{"formula": "Ag3Ba2YO6", "sg": "P4/mmm, tetragonal", "case": "at 4 GPa", "xc": "r2SCAN-L", "calculated band gap [eV]": 0.00}
{"formula": "BeCdHgSe3", "sg": "P3m1", "case": "+0.5% biaxial strain in the (0001) plane", "xc": "DFT (r2SCAN)", "m_e* [mₑ]": 0.09}
{"formula": "CdAg7", "sg": "Fmmm, orthorhombic", "xc": "DFT (r2SCAN)", "Debye temperature from elastic constants [K]": 213.4}
{"formula": "Pb4S2SeTe", "sg": "R3m, rhombohedral", "case": "R3m order with 10% unlike pairs", "xc": "hybrid DFT (HSE06)", "calculated band gap [eV]": 0.70}
{"formula": "AlCoNbLi", "sg": "F-43m, cubic", "case": "-2.4% uniaxial strain along [110]", "xc": "mBJ", "calculated band gap [eV]": 0.34}
{"formula": "PtNbZr2S8", "sg": "Imm2, orthorhombic", "xc": "r2SCAN+D3(BJ)-ATM", "heat of formation [eV/atom]": -1.18}
{"formula": "Au2CO3", "sg": "P21/m, monoclinic", "xc": "GAM", "calculated minimum vertical band gap [eV]": 1.239}
{"formula": "GaPd2Ti2Sb", "sg": "Ama2, orthorhombic", "case": "at 2.5 GPa", "xc": "DFT (PBEsol)", "volume [Å^3/atom]": 17.9}
{"formula": "W3S2Se4", "sg": "P3m1, trigonal", "case": "+1% uniaxial strain along [11-20]", "xc": "r2SCAN+rVV10", "volume [Å^3/atom]": 20.5}
{"formula": "KBiSSe", "sg": "R3m", "case": "R3m order with 50% unlike pairs", "xc": "PET-OMAD-S+D3(BJ) (machine-learned potential)", "heat of formation [eV/atom]": -0.88}
{"formula": "NiMoNb2", "sg": "Fm-3m, cubic", "xc": "SOGGA11", "bulk modulus K [GPa]": 181}
{"formula": "Al7PSb6", "sg": "I-4m2, tetragonal", "xc": "MACE-MPA-0 (machine-learned potential)", "volume [Å^3/atom]": 28.4}
{"formula": "Ga2In3As3Sb2", "sg": "Imm2, orthorhombic", "case": "-1.5% uniaxial strain along [010]", "xc": "DFT (r2SCAN)", "distance from Ga to its farthest first-shell neighbor [Å]": 2.634, "average Poisson strain [%]": 0.400}
{"formula": "MgGeZnSe3", "sg": "P3m1, trigonal", "case": "at 1 GPa", "xc": "hybrid DFT (HSE06)", "calculated minimum vertical band gap [eV]": 1.566}
{"formula": "GeSnO3", "sg": "Pm-3m, cubic", "xc": "DFT (r2SCAN)", "median energy of optical excitations [eV]": 4.873}
{"formula": "Al2Ba2O5", "sg": "P4/mmm, tetragonal", "case": "at 20 GPa", "xc": "DFT (PBEsol)", "volume [Å^3/atom]": 11.7}